Simulation summary

1. PtPdSi2 (P21/m, No. 11), -1.5% axial strain along [100] at fixed cross-section: PET-OMat-S (machine-learned potential) energy relative to the unstrained cell 2.627 meV/atom, uniaxial stress, positive in tension -3.563 GPa